First-principles data

r2SCAN+rVV10 run on hydroxylated α-cristobalite SiO₂(101) (single silanols, 4.9 OH/nm²), surface O atom (bonded to Si, and to Mo of the adsorbate; 0.4 Å below the adsorbate-free surface's top heavy atom) beside the adsorbed product of the step O-Mo(NtBu)2(NMe2)* + H2S → O-Mo(NtBu)2(SH)* + HNMe2 (earlier: Mo(NtBu)2(NMe2)2 binds at O-H and loses NMe2 as HNMe2), coverage 0.61 per nm² (remark: the product may have lower forms) finished: O–Si bond length = 1.60 Å, surface–adsorbate O–Mo bond length = 1.91 Å